1. RbLa₂TlSe₄ (P6̄m2): PBEsol c13 24.38 GPa, c33 56.85 GPa, c44 19.64 GPa, VRH Poisson's ratio 0.282, speed of sound (longitudinal, polycrystalline) 3.290 km s⁻¹, aggregate shear-wave velocity VS 1.814 km s⁻¹